Computed values

## TS geometry for migration of atomic nitrogen into the RuAl(110) surface terminated by both Al and Ru, the most weakly bound atom of an adsorbed layer of 5.3 N atoms/nm² (4 per cell), with the others left on the surface, between its most stable site up to 2.15 Å deep and that 2.15 to 4.3 Å deep
rev-vdW-DF2 results
N z-coordinate relative to the top atoms of the clean slab (positive towards vacuum): -2.84 angstrom
distance between N and the closest Ru atom: 1.86 angstrom
distance between N and the closest Al atom: 1.88 angstrom
d(N–N) to the nearest other atom of the adlayer: 4.43 angstrom
Bader effective charge of N: -1.55 e

## the transition state for diffusion of N into the Si-terminated ZrSi2(021) surface, axes c < a < b, the most weakly bound atom of an adsorbed layer of 9.8 N atoms/nm² (6 per cell), with the others left on the surface, between its most stable site on the surface and that up to 2.58 Å deep
rev-vdW-DF2 results
remark: the layer reconstructs the surface, and other reconstructions may be lower
N z-coordinate relative to the top atoms of the clean slab (positive towards vacuum): -0.74 angstrom
distance between N and the closest Si atom: 1.73 angstrom
distance between N and the closest Zr atom: 2.18 angstrom
d(N–N) to the nearest other atom of the adlayer: 2.81 angstrom
Bader effective charge of N: -1.98 e

## Mo(100) with N at the transition state for inward diffusion, the most weakly bound atom of an adsorbed layer of 10.1 N atoms/nm² (8 per cell), with the others left on the surface, between its most stable site up to 2.15 Å deep and that 2.15 to 4.3 Å deep
rev-vdW-DF2 results
N z-coordinate relative to the top atoms of the clean slab (positive towards vacuum): -2.66 angstrom
distance between N and the closest Mo atom: 1.95 angstrom
d(N–N) to the nearest other atom of the adlayer: 3.52 angstrom
Bader effective charge of N: -1.34 e

## transition state for diffusion of N into the Mo/Si-terminated tetragonal MoSi2(110) surface, the most weakly bound atom of an adsorbed layer of 5.6 N atoms/nm² (3 per cell), with the others left on the surface, between its most stable site on the surface and that up to 2.15 Å deep
rev-vdW-DF2 results
remark: the saddle leads to a state with another adatom moved
N z-coordinate relative to the top atoms of the clean slab (positive towards vacuum): 0.94 angstrom
distance between N and the closest Si atom: 1.69 angstrom
distance between N and the closest Mo atom: 2.20 angstrom
d(N–N) to the nearest other atom of the adlayer: 2.64 angstrom
Bader effective charge of N: -1.91 e